Calculated properties

With ωB97M-V//ωB97X-D3(BJ), we obtain for the formation of the PCl(NCO)⁺/Cl⁻ ion pair in electron collisions with free PCl₂(NCO) molecules (remark: not checked against measurements) a thermochemical threshold energy at 0 K of 7.82 eV.

With r2SCAN-D4//ωB97X-D3(BJ), we obtain for the gas-phase reaction MoF6 + SiH(NH2)3 → MoHF5 + SiF(NH2)3 (second reactant: a molecular model of a hydride on nitride; surface modeled: silicon nitride) (remark: not checked against measurements) a reaction enthalpy at 298 K of -29.1 kJ/mol.

Calculations on an isolated Be⁰–Mn⁰ atom pair (lowest electronic state found, spin-unrestricted) with scalar-relativistic r2SCAN yield an expectation value of S² (1.4 Å apart) of 4.12, an expectation value of S² (1.5 Å apart) of 4.26, an expectation value of S² (1.6 Å apart) of 4.44, an expectation value of S² (1.8 Å apart) of 9.00, an expectation value of S² (2 Å apart) of 9.11 and an expectation value of S² (2.2 Å apart) of 9.20.

Calculations on the etch step (*CH2)SiF2(CH3) + HCl(g) → *CH3 + SiClF2(CH3)(g) (HCl breaking the last Si-C back bond) on (101)-oriented α-cristobalite SiO₂ with 4.9 single surface silanol groups per square nanometer (1.63 nm² cell) with HSE06-D3(BJ)//r2SCAN+rVV10 (remark: r2SCAN+rVV10 missed its lab check on barriers) yield an activation barrier (from the adsorbed state) of 1.86 eV, a transition-state energy (relative to the separated reactants) of 1.40 eV and a reverse barrier (from the adsorbed products) of 2.40 eV.

Calculations on the decomposition of adsorbed Al(N(CH₃)₂)F to adsorbed AlF and N(CH₃)₂ on the Al/Ir termination of IrAl(110) with r2SCAN+rVV10//rev-vdW-DF2 (remark: this method puts whole depositions too far uphill) yield a reaction energy (each species adsorbed separately) of 0.39 eV.

Calculations on Co on Si's site in zinc-blende SiGe [F-43m] (an ordered alloy, in its lowest form at each charge) with HSE06 (remark: not checked against measurements) yield a lowest principal value of the elastic dipole (positive if it expands the crystal) (charge -1, Fermi level at the valence band top) of -4.6 eV, a middle principal value of the elastic dipole (positive if it expands the crystal) (charge -1, Fermi level at the valence band top) of 3.0 eV and a highest principal value of the elastic dipole (positive if it expands the crystal) (charge -1, Fermi level at the valence band top) of 3.2 eV.

Calculations on the gas-phase ion-pair formation e⁻ + CoCl2(OMe2) → CoCl(OMe2)⁺ + Cl⁻ + e⁻ with r2SCAN-D4//ωB97X-D3(BJ) (remark: not checked against measurements) yield a thermochemical threshold energy at 0 K of 7.42 eV.

With LAK on r2SCAN geometries, we obtain for an In atom (bonded to 5 O; 3.38 Å from the defect) at an O vacancy (charge +2; the missing O was bonded to 1 Ga and 2 Zn; nearest metals Zn at 1.9 Å, Ga at 2.1 Å, Zn at 2.6 Å, Zn at 2.8 Å and Zn at 3.3 Å) in non-crystalline InGaZnO₄ (remark: such values missed their lab check, which had only other elements; a learned potential made the glass) a quadrupole coupling C_Q of ¹¹⁵In of -173 MHz.

With r2SCAN with HSE06 band edges, we obtain for the point defect C_{Zr} in ZrO₂ [No. 137] (remark: an unsure finite-size correction; the host's gap may be too narrow; the carriers probably lie mostly on the host's atoms) a transition level above valence band (0/-4) of 4.47 eV and a transition level below conduction band (0/-4) of 1.24 eV.

With PBEsol with a finer k-mesh on r2SCAN+rVV10 geometries, we obtain for a metal-ferroelectric-metal stack of (001)-oriented P4mm BaTiO₃ and Pt(001) electrodes at zero bias (17 cation planes thick, ending in BaO, fcc Pt strained to fit the film, abrupt single-domain model) (remark: the same calculation in r2SCAN+rVV10 missed its lab check; includes any change in the interface's bonding) a change in the electron barrier on polarization switching (pointing away from the electrode minus toward it) of -0.44 eV.

With r2SCAN+rVV10, we obtain for wurtzite AlN doped with Si (18.8% of cation sites), charge-compensated by cation vacancies (6.25% of cation sites) (stress-free, one quasi-random Al36Si9N48 cell) (remark: this method missed its lab check) an electromechanical coupling kt² of 7.0 %.

With r2SCAN+rVV10, we obtain for the etch step (*Si)2SiH2 → the surface without it + SiH2(g) (SiH2 leaving; once the site has reacted with 1 H2) on (2×1)-reconstructed Si(100) surface with each dimer atom capped by a single H (1.18 nm² cell) (remark: this method missed its lab check on barriers; no saddle was found) an activation barrier of 4.89 eV.